| Compound | System | Theory | Remark | Result |
|---|---|---|---|---|
| amorphous SiO2 with 4.1 OH/nm² | reaction Ru(chd)(CO)3 → Ru(chd)(CO)2* + CO (Ru(chd)(CO)3 = tricarbonyl(1,3-cyclohexadiene)ruthenium) at a full inhibitor layer of butylphosphonic acid (bound by BuPO3H2 + OH* → PC4H10O3* + H2O; 3.4 per nm²), 1.45 nm² cell | ωB97M-V//r2SCAN+rVV10 | not checked against measurements; from a constrained structure, not a true saddle; one patch of a glass that a learned potential made; the slab has a lower form | transition-state energy relative to the separated reactants 3.31 eV; E_TS − E_IS, with the adsorbed state as initial state (IS) 4.14 eV; inhibitor-induced shift in transition-state energy (inhibited minus uninhibited surface, each at its best site) 2.72 eV |
| bare Ru(0001) | reaction [C5H14NSi]* + Ru(EtCp)(NC4H4) → EtCp* + [C5H14NSi]Ru(NC4H4)* (Ru(EtCp)(NC4H4) = (ethylcyclopentadienyl)(pyrrolyl)ruthenium) at a full inhibitor layer of (dimethylamino)trimethylsilane (bound by SiMe3(NMe2) → SiC5H14N* + ½ H2; 1.9 per nm²), 1.57 nm² cell | optB88-vdW//r2SCAN+rVV10 | not checked against measurements; from a constrained structure, not a true saddle | transition-state energy relative to the separated reactants 3.91 eV; E_TS − E_IS, with the adsorbed state as initial state (IS) 4.74 eV |
| amorphous Si3N4 with surface concentrations [F] = 4.3 nm⁻² and [NH] = 4.3 nm⁻² | etch step (*N)SiF3 + HF(g) + HF(g) → *NH + HF(g) + SiF4(g) (HF breaking the last Si-N back bond, with a second HF as the proton's relay; once the site has reacted with 2 HF), at the Si that starts bonded to F at 1.57, F at 1.57, F at 1.58 and N at 1.68 Å, whose 1.68 Å bond breaks, 1.16 nm² cell | rev-vdW-DF2//r2SCAN+rVV10 | r2SCAN+rVV10 missed its lab check on barriers; a higher saddle may lie on the way; its edge-sharing tetrahedra may be unusually reactive; one patch of a glass that a learned potential made; one site of one small amorphous model; the reference surface relaxed to a lower form; the surface is metastable, as it has a lower form | transition-state energy relative to the separated reactants 0.03 eV; reverse activation barrier with respect to the adsorbed final state 1.05 eV |
| amorphous Al2O3 with 7.2 OH per nm² | reaction O-H* + MoO2Cl2 → O-MoO2Cl* + HCl at a full inhibitor layer of 1,3-diisopropylimidazol-2-ylidene (bound by IiPr → IiPr*; 0.9 per nm²), 1.11 nm² cell | r2SCAN+rVV10 | not checked against measurements; one patch of a glass that a learned potential made; the slab has a lower form | transition-state energy relative to the separated reactants -1.02 eV; E_TS − E_IS, with the adsorbed state as initial state (IS) 0.74 eV; reaction energy with the products still adsorbed, referenced to the separated reactants -1.73 eV; overall reaction energy, separated reactants to separated products -1.01 eV |
| amorphous HfO2 with 6.7 OH/nm² | reaction [C4H9S]* + Hf(NEtMe)4 → NEtMe* + [C4H9S]Hf(NEtMe)3 (Hf(NEtMe)4 = tetrakis(ethylmethylamido)hafnium) at a full inhibitor layer of butanethiol (bound by BuSH + OH* → C4H9S* + H2O; 3.3 per nm²), 1.19 nm² cell | HSE06-D3(BJ)//r2SCAN+rVV10 | not checked against measurements; from a constrained structure, not a true saddle; one patch of a glass that a learned potential made | transition-state energy relative to the separated reactants 0.26 eV; E_TS − E_IS, with the adsorbed state as initial state (IS) 1.16 eV |
| clean Cu(111) surface | reaction [C4H9S]* + Ru(tmm)(CO)3 → [C4H9S]Ru(tmm)(CO)2* + CO (Ru(tmm)(CO)3 = tricarbonyl(trimethylenemethane)ruthenium) at a full inhibitor layer of diethyl sulfide (bound by Et2S → C4H9S* + ½ H2; 2.7 per nm²), 1.48 nm² cell | rev-vdW-DF2//r2SCAN+rVV10 | not checked against measurements; an unconfirmed saddle | transition-state energy relative to the separated reactants 1.36 eV; E_TS − E_IS, with the adsorbed state as initial state (IS) 1.68 eV |
| TiN(100) (clean surface) | reaction Mo(PhEt)2 → C16H19Mo* + H* (by C-H scission, on the surface's metal atoms; Mo(PhEt)2 = bis(ethylbenzene)molybdenum) at a full inhibitor layer of butanal (bound by butanal → C4H7O* + ½ H2; 5.6 per nm²), less one molecule per cell,, 1.78 nm² cell | rev-vdW-DF2//r2SCAN+rVV10 | not checked against measurements; from a constrained structure, not a true saddle | transition-state energy relative to the separated reactants 1.85 eV; E_TS − E_IS, with the adsorbed state as initial state (IS) 2.62 eV; inhibitor-induced shift in transition-state energy (inhibited minus uninhibited surface, each at its best site) 1.67 eV |
| Si(100)-(2×1):H with one H per dimer atom | reaction Si-H* + MoO2Cl2 → Si-Cl* + MoHO2Cl at a full inhibitor layer of butylphosphonic acid (bound by BuPO3H2 + H* → PC4H10O3* + H2; 5.1 per nm²), less one molecule per cell,, 1.18 nm² cell | r2SCAN+rVV10 | not checked against measurements; from a constrained structure, not a true saddle | transition-state energy relative to the separated reactants 0.55 eV; E_TS − E_IS, with the adsorbed state as initial state (IS) 1.50 eV; inhibitor-induced shift in transition-state energy (inhibited minus uninhibited surface, each at its best site) -0.02 eV |
| clean W(110) surface | reaction Hf(OiPr)4 → Hf(OiPr)3* + OiPr* (Hf(OiPr)4 = tetraisopropoxohafnium) at a full inhibitor layer of bis(dimethylamino)dimethylsilane (bound by SiMe2(NMe2)2 → SiC4H12N* + C2H6N*; 1.3 per nm²), 1.48 nm² cell | optB88-vdW//r2SCAN+rVV10 | not checked against measurements; from a constrained structure, not a true saddle; the inhibitors move aside, over an unknown barrier | transition-state energy relative to the separated reactants 1.42 eV; E_TS − E_IS, with the adsorbed state as initial state (IS) 2.63 eV; inhibitor-induced shift in transition-state energy (inhibited minus uninhibited surface, each at its best site) 4.47 eV |
| borophosphosilicate glass with three B and two P to 14 Si (modelled as Si28B6P4O75) | reaction Si-O + H2 → Si-H + H-O of one molecule with one Si-O bond, at one 1.62 Å bond picked as typical, with the attacked Si bonded to 4 O, and the leaving O to 2 Si at an angle of 143° to the bond | PBE0-D3(BJ) on r2SCAN+rVV10 geometries | barely checked against measurements; the glass is a bond-switching model; probably about 0.2 eV too low, to judge by coupled cluster on molecules; a higher saddle may lie on the way | energy of the transition state with respect to the separated reactants (free molecule and glass) 2.64 eV; activation barrier ΔE‡ referenced to the molecule's most stable precursor state at the bond 2.65 eV |
| amorphous TiO2 with 4.1 OH per nm² | reaction O-H* + Ru(tmm)(CO)3 → O-Ru(CO)3(tmm·H)* (Ru(tmm)(CO)3 = tricarbonyl(trimethylenemethane)ruthenium) at a full inhibitor layer of acetic acid (bound by AcOH + OH* → C2H3O2* + H2O; 4.1 per nm²), less one molecule per cell,, 1.46 nm² cell | HSE06-D3(BJ)//r2SCAN+rVV10 | not checked against measurements; one patch of a glass that a learned potential made | transition-state energy relative to the separated reactants 0.24 eV; E_TS − E_IS, with the adsorbed state as initial state (IS) 1.16 eV; inhibitor-induced shift in transition-state energy (inhibited minus uninhibited surface, each at its best site) 0.02 eV; reaction energy with the products still adsorbed, referenced to the separated reactants -1.07 eV |
| Si32C16O48H32 supercell representing OSG (SiCOH) with one CH2 bridge per three oxygen bridges | reaction Si-C + HF → Si-F + H-C of one molecule with one Si-C bond, at one 1.85 Å bond picked as typical, with the attacked Si bonded to 2 O and 2 C, and the leaving C to 2 H and 2 Si at angles of 105°, 109° and 118° to the bond | r2SCAN on r2SCAN+rVV10 geometries | barely checked against measurements; the glass is a bond-switching model; probably about 0.2 eV too low, to judge by coupled cluster on molecules | energy of the transition state with respect to the separated reactants (free molecule and glass) 1.64 eV; activation barrier ΔE‡ referenced to the molecule's most stable precursor state at the bond 2.05 eV |